Calculated properties

We ran r2SCAN+rVV10 on the reaction Si-CH3 + H2S → Si-SH + CH4 of one molecule with one Si-CH3 bond in amorphous hydrogenated silicon carbonitride (a-SiCN:H) containing 39 at.% hydrogen (Si36N22C28H54 model) (at one 1.87 Å bond picked as typical, with the attacked Si bonded to 1 H and 3 C, and the leaving C to 3 H and 1 Si at angles of 105°, 113° and 114° to the bond, with the molecule beside it, before it reacts) (remark: the glass is a bond-switching model) and found that its Bader charge of the attacked Si is 2.74 e, its Bader charge of the leaving C is -0.70 e, its Bader charge of the molecule's S is 0.00 e and its Bader charge of the transferred H is -0.06 e.